{"formula": "monoclinic HfO2", "sg": "P21/c", "case": "Al on Hf's site next to Ta on Hf's site, charge +1, spin 1/2, about C1 symmetry, nucleus: O with 1 Al at 2.08 Å and 2 Hf at 2.28 to 2.31 Å, with the most spin", "xc": "PBEsol on HSE06 geometries", "remark": "a lower, rearranged state exists", "isotropic ¹⁷O hyperfine coupling a [MHz]": -24.3, "axial ¹⁷O hyperfine coupling b (A∥ = a + 2b) [MHz]": -86.1, "quadrupole coupling eQVzz/h of ¹⁷O [MHz]": -8.43, "net spin on the atom (in its Voronoi cell) [electrons]": 0.594}